We ran LDA on Ru3Co2Al5 in P2/m and found that its density of states within about 0.2 eV of the Fermi energy is 0.688 states/eV per atom. When IrTi in P4/mmm (+1.8% shear, axes [001] and [100]) is calculated with r2SCAN, the density of states within about 0.2 eV of the Fermi energy is 0.880 states/eV per atom, the average Fermi velocity is 4.506 10⁵ m/s, the ΔE vs. the undeformed cell is 1.205 meV/atom and the shear stress σs is 1.452 GPa. We ran LDA on MoNbS4 in R3m (P = 3 GPa) (remark: doubtful: the average over energy may be far from the value at the Fermi level itself, and can even change the other way) and found that its density of states within about 0.2 eV of the Fermi energy is 0.430 states/eV per atom. We ran PBEsol on MnMg6As2 in P-62m and found that its density of states within about 0.2 eV of the Fermi energy is 0.601 states/eV per atom, its spin polarization ratio near the Fermi energy is -50.04 % and its maximum local spin moment is 3.399 Bohr magnetons. When Co3Pd2Ge3 in P3m1 (on the lattice of Co3Pd2Ni3) is calculated with HSE06, the density of states within about 0.2 eV of the Fermi energy is 0.273 states/eV per atom, the spin polarization ratio near the Fermi energy is -11.64 % and the maximum local spin moment is 1.831 Bohr magnetons. When BaPdAs in P-6m2 is calculated with GW (G₀W₀@PBEsol) (remark: doubtful: the average over energy may be far from the value at the Fermi level itself, and can even change the other way), the density of states within about 0.2 eV of the Fermi energy is 0.641 states/eV per atom. When Al2Ti5CN2 in R-3m is calculated with PBEsol, the density of states within about 0.2 eV of the Fermi energy is 0.422 states/eV per atom. We ran revTPSS on SnAg3 in P63/mmc and found that its density of states within about 0.2 eV of the Fermi energy is 0.269 states/eV per atom. When fcc chromium metal is calculated with r2SCAN, the density of states within about 0.2 eV of the Fermi energy is 1.703 states/eV per atom, the average Fermi velocity is 3.287 10⁵ m/s and the E − E_bcc is 460.5 meV/atom. When CuSbTe in Pmn21 is calculated with r²SCAN+D3(BJ), the density of states within about 0.2 eV of the Fermi energy is 0.363 states/eV per atom. When Ta2Se3 in P21/m (-3% (001) biaxial strain) is calculated with PBEsol, the density of states within about 0.2 eV of the Fermi energy is 0.357 states/eV per atom, the ΔE vs. the undeformed cell is 17.62 meV/atom and the average in-plane normal stress (+ tensile, − compressive) is -5.013 GPa. We ran r2SCAN on V2CoSn in Immm (on the lattice of V2CoGa) and found that its density of states within about 0.2 eV of the Fermi energy is 0.705 states/eV per atom and its average Fermi velocity is 3.190 10⁵ m/s.